{"formula": "tetragonal Mg2Ta2Ti", "sg": "#139", "xc": "PBEsol", "density of states within about 0.2 eV of the Fermi level [states/eV per atom]": 0.928, "elastic constant C11 [GPa]": 188.2, "elastic constant C12 [GPa]": 74.46, "elastic constant C13 [GPa]": 51.44, "elastic constant C33 [GPa]": 170.1, "elastic constant C44 [GPa]": 40.70}
{"formula": "tetragonal ZnAgAl2", "sg": "#123", "xc": "HSE06", "density of states within about 0.2 eV of the Fermi level [states/eV per atom]": 0.279}
{"formula": "A15 V3Ge", "sg": "#223", "case": "under +3.6% shear between [001] and [110]", "xc": "TM", "density of states within about 0.2 eV of the Fermi level [states/eV per atom]": 1.433, "energy relative to the unstrained cell [meV/atom]": 3.117, "shear stress [GPa]": 1.980}
{"formula": "ScZrRuCo", "sg": "P4mm", "xc": "PBEsol", "density of states within about 0.2 eV of the Fermi level [states/eV per atom]": 0.416, "mean Fermi velocity [10⁵ m/s]": 3.457, "shear modulus (Hill average) [GPa]": 70.83, "Young's modulus (Hill average) [GPa]": 185.0, "elastic constant C11 [GPa]": 295.3, "elastic constant C12 [GPa]": 102.3}
{"formula": "orthorhombic Hf3BN2", "sg": "#71", "case": "under biaxial strain of -2.25% in the (001) plane, other dimensions fixed", "xc": "r2SCAN+rVV10", "density of states within about 0.2 eV of the Fermi level [states/eV per atom]": 0.212, "energy relative to the unstrained cell [meV/atom]": 25.02, "mean in-plane stress, positive in tension [GPa]": -15.32}
{"formula": "CsCuF5", "sg": "Immm", "xc": "HISS", "density of states within about 0.2 eV of the Fermi level [states/eV per atom]": 0.065}
{"formula": "trigonal Ta3ZrVN5", "sg": "#156", "case": "cell parameters taken from Ta3NbVN5", "xc": "HISS", "density of states within about 0.2 eV of the Fermi level [states/eV per atom]": 0.146}
{"formula": "trigonal SnSiGe2", "sg": "#156", "xc": "HLE17", "density of states within about 0.2 eV of the Fermi level [states/eV per atom]": 0.031}
{"formula": "orthorhombic Y2IrSi", "sg": "#38", "case": "+2% [001] uniaxial strain, lateral dimensions fixed", "xc": "r2SCAN+SOC", "density of states within about 0.2 eV of the Fermi level [states/eV per atom]": 0.626, "mean Fermi velocity [10⁵ m/s]": 3.097, "energy relative to the unstrained cell [meV/atom]": 3.534, "uniaxial stress, positive in tension [GPa]": 2.492}
{"formula": "WC-type MoC", "case": "+2% isotropic strain within the (0001) plane", "xc": "r2SCAN", "density of states within about 0.2 eV of the Fermi level [states/eV per atom]": 0.211, "mean Fermi velocity [10⁵ m/s]": 5.668, "energy relative to the unstrained cell [meV/atom]": 19.46, "mean in-plane stress, positive in tension [GPa]": 14.63}
{"formula": "tetragonal TaSiAs", "sg": "#129", "xc": "HSEsol", "density of states within about 0.2 eV of the Fermi level [states/eV per atom]": 0.239}
{"formula": "tetragonal Mn2PtGe", "sg": "#123", "case": "-3.6% [100] uniaxial strain, lateral dimensions fixed", "xc": "HSE06", "density of states within about 0.2 eV of the Fermi level [states/eV per atom]": 0.322, "spin polarisation near the Fermi level [%]": -9.38, "largest spin moment on one atom [μB]": 4.303, "energy relative to the unstrained cell [meV/atom]": 11.48, "uniaxial stress, positive in tension [GPa]": -6.490}